Simulation summary

CrPSe3 (space group #12); HSE06; computed band-gap energy 0.48 eV
Zr3AsTe3 (space group P21/m), (001) surface; r2SCAN; surface formation energy 0.24 J m⁻²
CePd2Si2 (space group I4/mmm); r2SCAN; density ρ 7.66 g/cm³; formation energy with respect to competing phases -51 meV per atom; cohesive energy 5.24 eV atom⁻¹; density of states at the Fermi energy 0.63 per eV per atom
Sc32AlSb31 (space group #229); r2SCAN; density ρ 5.75 g/cm³; formation energy with respect to competing phases 438 meV per atom; cohesive energy 3.97 eV atom⁻¹; density of states at the Fermi energy 1.05 per eV per atom
Cd4TeSe3 (space group #25); DD-r2SCANH with spin-orbit coupling; E_g^dir − E_g (DD-r2SCANH) 0.00 eV
Fe2Co13 (120) (space group #2); r2SCAN; work function φ 5.08 eV
Bi7Ga16ReS32 (space group #79); HSE06; computed band-gap energy 1.40 eV
A15 Nb3Al (space group Pm-3n), (221) surface; r2SCAN; surface formation energy 2.22 J m⁻²
TaVO4 (space group I41md), neutral Ta vacancy; r2SCAN; ΔM_tot per vacancy -5 Bohr magnetons
rock-salt ScN (space group Fm-3m); r2SCAN; hydrogenic donor binding energy 1.8 meV; donor Bohr radius 76.3 Å; static dielectric constant for point-charge screening 50.0
Bi4Sb3Te (space group #6); r2SCAN+rVV10; compression modulus 39 GPa
Y4As3S (space group I4/mmm); r2SCAN; ΔE_f -1.97 eV atom⁻¹